First-principles data

revPBE run on ZrNbN₂ (Pmm2, No. 25), on the lattice of TaNbN2 finished: density of states within about 0.2 eV of the Fermi level = 0.466 states/eV per atom, mean Fermi velocity = 3.701 10⁵ m/s